Relaxed structures from a DFT study of these cases:
- bis(cyclopentadienyl)dimethylhafnium adsorbed on a full inhibitor layer of butanethiol (bound by BuSH → C4H9S* + ½ H2; 5.7 per nm²) on bare Ru(0001)
- the reaction HfCp2Me2 → C12H15Hf* + H* (by C-H scission; HfCp2Me2 = bis(cyclopentadienyl)dimethylhafnium) at a full inhibitor layer of butanethiol (bound by BuSH → C4H9S* + ½ H2; 5.7 per nm²) on bare Ru(0001)
- the reaction [C4H9S]* + HfCp2Me2 → Me* + [C4H9S]Hf(C5H5)2Me (HfCp2Me2 = bis(cyclopentadienyl)dimethylhafnium) at a full inhibitor layer of butanethiol (bound by BuSH → C4H9S* + ½ H2; 5.7 per nm²) on bare Ru(0001)
- the reaction HfCp2Me2 → Hf(C5H5)Me2* + C5H5* (HfCp2Me2 = bis(cyclopentadienyl)dimethylhafnium) at a full inhibitor layer of butanethiol (bound by BuSH → C4H9S* + ½ H2; 5.7 per nm²) on bare Ru(0001)
- bis(cyclopentadienyl)dimethylhafnium adsorbed on a full inhibitor layer of butanethiol (bound by BuSH → C4H9S* + ½ H2; 5.7 per nm²), less one molecule per cell, on bare Ru(0001)
- the reaction HfCp2Me2 → C12H15Hf* + H* (by C-H scission; HfCp2Me2 = bis(cyclopentadienyl)dimethylhafnium) at a full inhibitor layer of butanethiol (bound by BuSH → C4H9S* + ½ H2; 5.7 per nm²), less one molecule per cell, on bare Ru(0001)
- the reaction [C4H9S]* + HfCp2Me2 → Me* + [C4H9S]Hf(C5H5)2Me (HfCp2Me2 = bis(cyclopentadienyl)dimethylhafnium) at a full inhibitor layer of butanethiol (bound by BuSH → C4H9S* + ½ H2; 5.7 per nm²), less one molecule per cell, on bare Ru(0001)

They can include metastable forms and reference structures, such as a clean host or a free molecule. Learned potentials proposed many of the starting structures, and made any amorphous part.

A slab (C48H97HfRu100S9), relaxed in r2SCAN+rVV10 with the first 50 atoms held:
255
Lattice="13.485 0 0 -6.7425 11.6784 0 0 0 32.5" pbc="T T F"
Ru 0 1.557 6
Ru 2.697 1.557 6
Ru 5.394 1.557 6
Ru 8.091 1.557 6
Ru 10.788 1.557 6
Ru -1.349 3.893 6
Ru 1.348 3.893 6
Ru 4.045 3.893 6
Ru 6.742 3.893 6
Ru 9.439 3.893 6
Ru -2.697 6.229 6
Ru 0 6.229 6
Ru 2.697 6.229 6
Ru 5.394 6.229 6
Ru 8.091 6.229 6
Ru -4.046 8.564 6
Ru -1.349 8.564 6
Ru 1.348 8.564 6
Ru 4.045 8.564 6
Ru 6.742 8.564 6
Ru -5.394 10.9 6
Ru -2.697 10.9 6
Ru 0 10.9 6
Ru 2.697 10.9 6
Ru 5.394 10.9 6
Ru 1.348 0.779 8.126
Ru 4.045 0.779 8.126
Ru 6.742 0.779 8.126
Ru 9.439 0.779 8.126
Ru 12.136 0.779 8.126
Ru 0 3.114 8.126
Ru 2.697 3.114 8.126
Ru 5.394 3.114 8.126
Ru 8.091 3.114 8.126
Ru 10.788 3.114 8.126
Ru -1.349 5.45 8.126
Ru 1.348 5.45 8.126
Ru 4.045 5.45 8.126
Ru 6.742 5.45 8.126
Ru 9.439 5.45 8.126
Ru -2.697 7.786 8.126
Ru 0 7.786 8.126
Ru 2.697 7.786 8.126
Ru 5.394 7.786 8.126
Ru 8.091 7.786 8.126
Ru -4.046 10.121 8.126
Ru -1.349 10.121 8.126
Ru 1.348 10.121 8.126
Ru 4.045 10.121 8.126
Ru 6.742 10.121 8.126
Ru 5.388 1.556 10.237
Ru 8.087 1.55 10.242
Ru 10.782 1.559 10.241
Ru -1.359 3.894 10.248
Ru 6.734 3.901 10.246
Ru -2.7 6.234 10.231
Ru -0.008 6.221 10.231
Ru 8.089 6.23 10.245
Ru -4.051 8.57 10.239
Ru -1.347 8.556 10.241
Ru 1.354 8.555 10.246
Ru 4.053 8.565 10.235
Ru -2.709 10.903 10.237
Ru 0.004 10.906 10.245
Ru 2.702 10.901 10.232
Ru 0.009 1.554 10.259
Ru 2.689 1.569 10.252
Ru 1.357 3.883 10.251
Ru 4.041 3.893 10.255
Ru 9.445 3.895 10.251
Ru 2.698 6.231 10.258
Ru 5.401 6.241 10.254
Ru 6.736 8.571 10.271
Ru -5.392 10.904 10.266
Ru 5.398 10.9 10.258
Ru 1.352 0.785 12.346
Ru 4.053 0.774 12.293
Ru 6.769 0.774 12.317
Ru 9.433 0.769 12.297
Ru 12.126 0.782 12.316
Ru -0.007 3.136 12.317
Ru 5.396 3.095 12.313
Ru 8.07 3.149 12.295
Ru 10.775 3.112 12.321
Ru -1.337 5.437 12.303
Ru 4.049 5.424 12.313
Ru 9.415 5.436 12.321
Ru 1.334 5.478 12.295
Ru 6.756 5.464 12.287
Ru -2.681 7.747 12.308
Ru 0.006 7.79 12.312
Ru 2.701 7.772 12.323
Ru 8.087 7.776 12.32
Ru -4.019 10.121 12.327
Ru -1.341 10.117 12.296
Ru 1.341 10.131 12.31
Ru 4.044 10.114 12.314
Ru 2.687 3.148 12.354
Ru 5.426 7.771 12.352
Ru 6.747 10.176 12.351
S -4.025 8.492 14.022
S 4.021 8.571 14.026
S 0.008 9.313 14.025
S 5.352 1.505 14.053
S 10.648 1.572 14.076
S -0.153 4.615 14.116
S 3.595 4.31 14.297
S 8.493 4.413 14.251
S -5.873 11.322 14.322
H 6.231 4.675 15.143
H 7.106 6.217 15.142
H 2.079 6.025 15.205
H -0.107 1.635 15.296
H -2.189 4.272 15.318
H 8.658 1.475 15.399
C 7.191 5.15 15.366
H 3.503 1.793 15.494
C -0.047 0.597 15.629
C -1.177 4.517 15.647
C 2.859 5.378 15.614
H 12.422 0.199 15.692
C 4.478 1.33 15.669
C 9.705 1.297 15.661
H 4.324 0.255 15.799
C -4.491 8.234 15.784
H 7.921 8.438 15.811
C 3.865 8.88 15.842
C 0.169 9.15 15.838
H 9.842 0.229 15.857
H 3.713 6.001 15.905
H -1.592 6.602 15.853
H 5.823 9.723 15.889
H 3.272 9.796 15.918
H 9.161 7.167 15.963
H 1.06 8.539 16.003
H -0.592 11.114 16.101
H -0.775 3.681 16.226
H -0.704 8.585 16.17
H 1.149 11.025 16.153
H 3.289 8.051 16.258
C -1.117 5.805 16.438
H 5.743 8.061 16.432
C 5.228 9.026 16.487
H -3.901 10.155 16.522
C 0.238 10.518 16.482
H 9.925 3.191 16.624
H 1.414 4.1 16.562
H -0.069 6.098 16.574
H 5.238 3.057 16.668
H -2.675 8.911 16.726
H 1.708 0.855 16.844
H 6.258 1.638 16.845
C 5.213 1.972 16.825
C 10.164 2.144 16.826
C 2.383 4.556 16.798
C 7.633 4.897 16.8
C -3.752 9.102 16.781
C 0.693 0.452 16.95
H 11.249 2.081 16.927
H 8.684 5.193 16.909
H 3.076 3.726 16.969
H 7.599 3.821 17.007
H -5.931 11.066 17.181
H 6.848 6.72 17.595
H 5.751 5.361 17.744
H -2.872 5.637 17.68
C -1.784 5.663 17.806
C 6.806 5.652 17.831
H -0.075 2.219 17.911
H 1.702 6.292 17.883
C 5.148 9.503 17.938
H 8.421 1.786 18.042
H 4.538 10.415 17.978
C 0.184 10.464 18.004
C -0.017 1.142 18.112
C 9.512 1.719 18.141
H 3.465 1.841 18.071
C 2.29 5.385 18.076
H 12.435 0.784 18.165
C 4.54 1.646 18.156
H -1.514 4.694 18.243
C -4.268 8.824 18.193
H 8.129 8.959 18.201
H 4.636 0.572 18.349
H 9.737 0.663 18.338
H 3.296 5.734 18.34
H -1.588 7.757 18.337
H 1.278 8.617 18.337
H 6.145 9.805 18.271
H -0.775 10.034 18.313
H 2.29 10.059 18.263
H -4.097 7.769 18.437
H 0.194 11.489 18.389
H 3.597 8.137 18.631
C 1.329 9.674 18.613
C -1.395 6.774 18.771
H 5.24 7.581 18.928
C 4.6 8.465 18.909
H 0.674 4.285 19.015
H -0.329 6.721 19.009
H -3.799 10.768 19.027
H 9.758 3.628 19.135
H 4.943 3.513 19.174
C 1.69 4.617 19.245
C 5.115 2.442 19.316
C 9.982 2.574 19.312
C 7.304 5.429 19.253
H -2.565 9.545 19.324
C -3.642 9.713 19.257
H 1.698 1.239 19.444
H 6.194 2.289 19.398
H 11.062 2.481 19.449
H 8.333 5.785 19.359
C 0.657 0.905 19.455
H 2.282 3.725 19.468
H 7.294 4.37 19.515
H -1.951 6.708 19.71
H 1.329 9.732 19.701
H -6.088 11.52 19.709
H 4.552 8.869 19.922
H 6.693 5.96 19.986
H 9.504 2.281 20.249
H 1.646 5.224 20.152
H -4.068 9.518 20.244
H 7.925 0.592 20.323
H 0.145 1.439 20.259
H 4.672 2.151 20.271
H 3.321 10.809 20.649
H -0.825 10.538 20.72
H 2.612 8.086 20.994
C 7.375 0.458 21.241
H -0.06 8.215 21.188
C -0.408 11.207 21.457
C 3.373 10.926 21.738
H 10.362 0.3 21.925
C 2.043 8.131 21.911
C 0.637 8.217 22.013
H 4.218 10.322 22.086
C 7.598 1.153 22.45
H 8.358 1.902 22.618
C -0.828 11.328 22.807
Hf 1.494 10.412 22.859
C 2.577 8.145 23.219
H -1.616 10.762 23.279
C 6.693 0.661 23.414
C 0.303 8.286 23.39
H 3.626 8.132 23.473
H -0.693 8.347 23.8
C 1.505 8.23 24.131
H 6.63 0.977 24.443
H 9.266 0.424 24.863
C 2.253 11.041 24.871
H 3.151 10.47 25.13
H 1.589 8.276 25.205
H 1.541 10.901 25.692

A slab (C48H97HfRu100S9), relaxed in r2SCAN+rVV10 with the first 50 atoms held:
255
Lattice="13.485 0 0 -6.7425 11.6784 0 0 0 32.5" pbc="T T F"
Ru 0 1.557 6
Ru 2.697 1.557 6
Ru 5.394 1.557 6
Ru 8.091 1.557 6
Ru 10.788 1.557 6
Ru -1.349 3.893 6
Ru 1.348 3.893 6
Ru 4.045 3.893 6
Ru 6.742 3.893 6
Ru 9.439 3.893 6
Ru -2.697 6.229 6
Ru 0 6.229 6
Ru 2.697 6.229 6
Ru 5.394 6.229 6
Ru 8.091 6.229 6
Ru -4.046 8.564 6
Ru -1.349 8.564 6
Ru 1.348 8.564 6
Ru 4.045 8.564 6
Ru 6.742 8.564 6
Ru -5.394 10.9 6
Ru -2.697 10.9 6
Ru 0 10.9 6
Ru 2.697 10.9 6
Ru 5.394 10.9 6
Ru 1.348 0.779 8.126
Ru 4.045 0.779 8.126
Ru 6.742 0.779 8.126
Ru 9.439 0.779 8.126
Ru 12.136 0.779 8.126
Ru 0 3.114 8.126
Ru 2.697 3.114 8.126
Ru 5.394 3.114 8.126
Ru 8.091 3.114 8.126
Ru 10.788 3.114 8.126
Ru -1.349 5.45 8.126
Ru 1.348 5.45 8.126
Ru 4.045 5.45 8.126
Ru 6.742 5.45 8.126
Ru 9.439 5.45 8.126
Ru -2.697 7.786 8.126
Ru 0 7.786 8.126
Ru 2.697 7.786 8.126
Ru 5.394 7.786 8.126
Ru 8.091 7.786 8.126
Ru -4.046 10.121 8.126
Ru -1.349 10.121 8.126
Ru 1.348 10.121 8.126
Ru 4.045 10.121 8.126
Ru 6.742 10.121 8.126
Ru 5.387 1.556 10.238
Ru 8.088 1.55 10.243
Ru 10.782 1.56 10.241
Ru -1.359 3.894 10.246
Ru 6.733 3.901 10.245
Ru -2.7 6.235 10.231
Ru -0.009 6.221 10.23
Ru 5.401 6.237 10.245
Ru 8.088 6.23 10.243
Ru -4.05 8.57 10.239
Ru -1.347 8.556 10.242
Ru 4.055 8.566 10.24
Ru -2.707 10.902 10.24
Ru 0.004 10.904 10.246
Ru 2.698 10.902 10.223
Ru 0.008 1.554 10.259
Ru 2.69 1.569 10.25
Ru 1.357 3.884 10.251
Ru 4.039 3.895 10.256
Ru 9.446 3.894 10.252
Ru 2.701 6.234 10.27
Ru 1.36 8.558 10.255
Ru 6.737 8.568 10.265
Ru -5.391 10.904 10.262
Ru 5.395 10.901 10.257
Ru 1.351 0.785 12.341
Ru 4.051 0.775 12.294
Ru 6.768 0.774 12.318
Ru 9.433 0.764 12.296
Ru 12.126 0.78 12.316
Ru -0.01 3.133 12.316
Ru 5.394 3.096 12.313
Ru 8.065 3.15 12.294
Ru 10.774 3.109 12.321
Ru -1.339 5.436 12.301
Ru 4.049 5.427 12.316
Ru 9.413 5.441 12.319
Ru 1.331 5.474 12.296
Ru 6.757 5.463 12.288
Ru -2.681 7.748 12.308
Ru 0.01 7.789 12.311
Ru 2.703 7.773 12.336
Ru 5.424 7.778 12.346
Ru 8.086 7.778 12.319
Ru -4.021 10.121 12.326
Ru -1.342 10.118 12.3
Ru 1.339 10.13 12.311
Ru 4.043 10.104 12.306
Ru 6.742 10.172 12.344
Ru 2.686 3.148 12.355
S -4.029 8.493 14.022
S 0.029 9.302 14.034
S 5.355 1.505 14.053
S 10.628 1.581 14.083
S -0.166 4.606 14.115
S 4.135 8.618 14.071
S 8.448 4.447 14.238
S 3.573 4.317 14.298
S -5.868 11.32 14.315
H 6.208 4.723 15.182
H 1.984 5.971 15.191
H 7.09 6.261 15.153
H -2.21 4.29 15.308
H 8.624 1.629 15.389
H 0.024 1.651 15.352
C 7.174 5.194 15.382
H 3.521 1.769 15.521
H 5.676 9.653 15.534
H 12.419 0.286 15.634
C -0.02 0.597 15.633
C -1.196 4.511 15.642
C 2.797 5.369 15.601
C 4.506 1.322 15.683
C 9.652 1.371 15.656
C 4.639 9.347 15.698
H 4.372 0.245 15.818
H 9.703 0.296 15.845
C -4.478 8.267 15.794
H 7.94 8.505 15.838
C 0.353 9.131 15.828
H 4.027 10.246 15.813
H 3.614 6.041 15.876
H -1.567 6.603 15.868
H 1.328 8.64 15.903
H 9.14 7.197 15.979
H -0.592 11.011 16.135
H -0.81 3.662 16.213
H -0.413 8.456 16.215
H 1.152 11.087 16.152
C -1.11 5.79 16.445
H -3.82 10.172 16.516
C 0.3 10.492 16.491
H 1.405 4.051 16.578
H -0.057 6.058 16.585
H 5.268 3.063 16.652
H 9.961 3.227 16.674
H 5.027 7.487 16.693
H -2.621 8.894 16.687
H 6.292 1.648 16.846
C 5.246 1.981 16.826
C 10.169 2.167 16.834
C 2.365 4.535 16.794
C 7.659 4.944 16.802
C -3.692 9.115 16.772
H 1.689 0.658 16.938
H 11.255 2.065 16.901
H 8.716 5.227 16.872
C 4.488 8.421 16.882
C 0.645 0.322 16.972
H 3.083 3.722 16.952
H 7.623 3.868 17.013
H 3.435 8.152 17.014
H -6.064 10.917 17.141
H 6.918 6.775 17.639
H -2.869 5.638 17.684
H 5.823 5.416 17.828
C -1.781 5.648 17.812
C 6.881 5.704 17.868
H 1.675 6.258 17.895
H -0.104 2.071 17.981
C 0.272 10.42 18.012
C -0.075 0.986 18.142
H 3.497 1.82 18.072
H 8.453 1.808 18.091
C 2.275 5.358 18.077
H 6.102 9.201 18.07
H 12.368 0.648 18.155
C 4.58 1.677 18.167
C 9.546 1.719 18.153
H -1.523 4.674 18.243
C -4.185 8.851 18.196
H 8.217 9.012 18.223
C 5.017 9.069 18.16
H 2.394 10.062 18.233
H 9.756 0.652 18.309
H 3.279 5.719 18.333
H -1.549 7.736 18.344
H -0.666 9.949 18.327
H 4.605 10.082 18.254
H 4.725 0.617 18.405
H -4.034 7.793 18.439
H 1.412 8.603 18.353
H 0.246 11.442 18.404
C 1.448 9.665 18.609
C -1.377 6.75 18.781
H 0.673 4.249 19.027
H -0.315 6.677 19.027
H -3.65 10.785 19.015
H 4.9 3.601 19.107
H 9.837 3.587 19.21
C 1.695 4.572 19.244
C 5.113 2.545 19.297
C 10.069 2.527 19.334
C 7.445 5.462 19.263
H 8.488 5.787 19.317
H 5.105 7.256 19.346
H -2.456 9.522 19.318
C -3.526 9.726 19.251
H 6.196 2.436 19.396
H 11.155 2.431 19.417
H 2.287 3.675 19.442
C 4.69 8.264 19.409
C 0.568 0.683 19.487
H 1.602 1.035 19.52
H 7.418 4.401 19.521
H 3.608 8.167 19.524
H -1.94 6.695 19.716
H 1.467 9.742 19.698
H -6.164 11.284 19.678
H 6.89 6.006 20.03
H 1.669 5.164 20.163
H -3.959 9.551 20.239
H 8.02 0.559 20.275
H 0.026 1.159 20.307
H 9.635 2.197 20.28
H 4.673 2.276 20.26
H 5.082 8.739 20.311
H -0.985 10.821 20.547
H -0.296 8.461 20.951
H 3.229 10.561 20.996
C 7.368 0.562 21.135
C -0.553 11.478 21.286
H 2.307 8.01 21.434
C 0.172 8.416 21.922
C 3.131 10.752 22.07
H 10.223 0.1 22.237
C 1.538 8.159 22.176
C 7.565 1.302 22.322
H 8.402 1.951 22.532
C 5.66 0.066 22.575
H 3.831 10.077 22.575
Hf 1.064 10.524 22.922
H -1.985 11.323 22.991
C 6.509 1.003 23.208
C -0.481 8.576 23.172
H -1.532 8.771 23.316
C 1.731 8.169 23.575
H 2.675 8.046 24.083
H 6.389 1.394 24.205
C 0.485 8.417 24.19
H 8.786 0.444 25.014
C 1.6 11.121 25.012
H 0.31 8.502 25.251
H 2.341 10.426 25.423
H 0.763 11.144 25.719

A slab (C44H88HfRu100S8), relaxed in r2SCAN+rVV10 with the first 50 atoms held:
241
Lattice="13.485 0 0 -6.7425 11.6784 0 0 0 32.5" pbc="T T F"
Ru 0 1.557 6
Ru 2.697 1.557 6
Ru 5.394 1.557 6
Ru 8.091 1.557 6
Ru 10.788 1.557 6
Ru -1.349 3.893 6
Ru 1.348 3.893 6
Ru 4.045 3.893 6
Ru 6.742 3.893 6
Ru 9.439 3.893 6
Ru -2.697 6.229 6
Ru 0 6.229 6
Ru 2.697 6.229 6
Ru 5.394 6.229 6
Ru 8.091 6.229 6
Ru -4.046 8.564 6
Ru -1.349 8.564 6
Ru 1.348 8.564 6
Ru 4.045 8.564 6
Ru 6.742 8.564 6
Ru -5.394 10.9 6
Ru -2.697 10.9 6
Ru 0 10.9 6
Ru 2.697 10.9 6
Ru 5.394 10.9 6
Ru 1.348 0.779 8.126
Ru 4.045 0.779 8.126
Ru 6.742 0.779 8.126
Ru 9.439 0.779 8.126
Ru 12.136 0.779 8.126
Ru 0 3.114 8.126
Ru 2.697 3.114 8.126
Ru 5.394 3.114 8.126
Ru 8.091 3.114 8.126
Ru 10.788 3.114 8.126
Ru -1.349 5.45 8.126
Ru 1.348 5.45 8.126
Ru 4.045 5.45 8.126
Ru 6.742 5.45 8.126
Ru 9.439 5.45 8.126
Ru -2.697 7.786 8.126
Ru 0 7.786 8.126
Ru 2.697 7.786 8.126
Ru 5.394 7.786 8.126
Ru 8.091 7.786 8.126
Ru -4.046 10.121 8.126
Ru -1.349 10.121 8.126
Ru 1.348 10.121 8.126
Ru 4.045 10.121 8.126
Ru 6.742 10.121 8.126
Ru 5.388 1.559 10.237
Ru 8.093 1.553 10.244
Ru 10.789 1.558 10.233
Ru -1.359 3.891 10.243
Ru 6.738 3.9 10.248
Ru -2.706 6.242 10.231
Ru -0.006 6.224 10.232
Ru -4.047 8.57 10.236
Ru 4.053 8.563 10.234
Ru -5.389 10.907 10.25
Ru -2.7 10.906 10.235
Ru 0.004 10.906 10.248
Ru 2.705 10.904 10.237
Ru 0.006 1.546 10.257
Ru 2.685 1.56 10.257
Ru 1.359 3.884 10.254
Ru 4.042 3.89 10.258
Ru 9.445 3.896 10.254
Ru 2.696 6.229 10.264
Ru 5.399 6.235 10.251
Ru 8.093 6.231 10.253
Ru -1.356 8.557 10.256
Ru 1.355 8.556 10.251
Ru 6.744 8.564 10.261
Ru 5.395 10.9 10.263
Ru 1.351 0.777 12.302
Ru 4.031 0.768 12.318
Ru 6.784 0.778 12.315
Ru 9.455 0.768 12.306
Ru 0.009 3.118 12.318
Ru 5.409 3.103 12.317
Ru 10.788 3.099 12.324
Ru 8.087 3.158 12.31
Ru -1.354 5.448 12.291
Ru 4.041 5.419 12.325
Ru 9.426 5.427 12.321
Ru 1.324 5.47 12.307
Ru 6.744 5.466 12.282
Ru -2.697 7.766 12.328
Ru 0.002 7.799 12.32
Ru 2.699 7.769 12.326
Ru 5.43 7.766 12.342
Ru 8.07 7.79 12.337
Ru -4.04 10.136 12.307
Ru -1.341 10.116 12.306
Ru 1.346 10.133 12.316
Ru 4.048 10.12 12.319
Ru 6.762 10.16 12.287
Ru 12.184 0.745 12.351
Ru 2.697 3.137 12.365
S 5.382 1.505 14.032
S 4.058 8.558 14.011
S 0.011 9.324 14.048
S 10.749 1.535 14.075
S -0.187 4.623 14.071
S -4.084 8.629 14.067
S 3.554 4.287 14.315
S 8.648 4.371 14.273
H 7.088 6.195 14.824
H -4.347 11.403 14.871
H -5.907 10.668 15.09
H 2.284 6.154 15.241
H 6.467 4.602 15.303
C 7.356 5.237 15.287
H 8.763 1.518 15.382
H -2.011 4.01 15.427
C 9.777 1.189 15.625
C 2.555 5.159 15.604
H 5.151 10.626 15.561
C -4.935 10.803 15.58
H 9.78 0.099 15.699
H 3.738 1.87 15.683
C -1.055 4.467 15.685
H 1.64 4.581 15.737
H -1.855 6.444 15.722
C -4.264 9.455 15.738
C 4.719 1.395 15.751
C 4.052 8.813 15.837
H 4.579 0.324 15.931
H 1.432 1.84 15.892
C 0.064 9.092 15.873
H -0.092 1.017 16.13
H 0.813 8.316 16.052
H -0.917 8.691 16.143
H 3.054 9.203 16.063
H -3.244 9.542 16.126
H -0.247 11.181 16.132
H 6.116 9.291 16.166
H -0.471 3.766 16.291
H 4.158 7.824 16.288
C 5.141 9.782 16.263
C -1.238 5.805 16.367
H -4.829 8.766 16.375
H 1.401 10.684 16.394
H -0.267 6.302 16.472
C 0.876 1.215 16.599
H 5.692 3.115 16.573
H 8.828 6.092 16.589
C 0.362 10.397 16.585
H 10.378 2.938 16.699
C 7.946 5.444 16.672
H 4.287 5.73 16.74
H 6.592 1.621 16.79
C 5.585 2.05 16.805
C 10.314 1.861 16.869
C 3.342 5.199 16.898
C -5.122 11.59 16.87
H 11.33 1.511 17.083
H 8.309 4.479 17.053
H 3.614 4.177 17.184
H 2.603 0.128 17.306
H 6.585 6.993 17.283
H 0.706 1.789 17.515
H -2.825 5.103 17.639
H -5.66 10.983 17.609
H 6.088 5.377 17.735
C -1.884 5.653 17.743
C 6.959 6.036 17.667
C 4.941 10.296 17.689
H 2.397 6.907 17.795
H -2.814 7.611 17.807
H 3.955 10.769 17.757
H 8.438 2.081 17.875
H 5.665 11.096 17.874
C 2.562 5.85 18.035
C 9.411 1.62 18.076
H 1.566 5.394 18.101
C 0.102 10.334 18.089
H 9.218 0.548 18.195
C 4.964 1.886 18.191
H 3.949 2.301 18.169
H -0.941 10.046 18.259
H 4.852 0.817 18.41
H -1.239 5.036 18.381
C -2.146 6.993 18.414
H 0.885 8.345 18.493
H 0.217 11.342 18.504
H -1.218 7.553 18.553
H 4.309 8.446 18.646
H 6.043 8.732 18.709
H 2.073 9.635 18.667
C 5.068 9.224 18.762
C 1.023 9.374 18.83
H -3.207 10.747 18.915
C 7.573 6.218 19.047
H 8.429 6.895 19.011
H 5.88 3.623 19.111
H 2.343 1.319 19.261
C 5.763 2.553 19.301
H 10.179 3.259 19.269
H 4.279 6.145 19.333
H 6.763 2.12 19.383
C 9.997 2.186 19.361
H 7.928 5.262 19.442
C 3.271 5.722 19.377
H -2.608 6.878 19.397
H 10.954 1.711 19.594
H 8.045 9.41 19.559
H 3.368 4.671 19.662
H 6.854 6.626 19.763
H 4.955 9.643 19.765
C -3.345 10.139 19.795
H -6.63 11.6 19.793
H 0.838 9.391 19.906
C -4.527 9.432 20.134
C 1.82 1.298 20.204
H 9.33 2.031 20.212
H 2.727 6.234 20.173
H 5.273 2.436 20.269
C 0.645 0.554 20.487
C -2.384 9.889 20.799
H -1.389 10.304 20.843
C -4.289 8.747 21.346
C 2.175 2.009 21.372
H 3.035 2.65 21.489
C 0.284 0.806 21.829
C -2.97 9.037 21.76
Hf -4.267 11.222 21.846
H 8.487 8.131 21.876
H 4.986 0.898 22.194
H 12.93 0.375 22.353
C 1.234 1.697 22.376
H -2.504 8.697 22.672
C 4.267 0.419 22.868
H 1.254 2.051 23.395
H -1.927 11.314 23.403
H 7.287 9.882 23.497
H 3.966 1.175 23.6
C -5.252 10.402 23.684
H -4.593 9.685 24.185
H -5.471 11.207 24.394
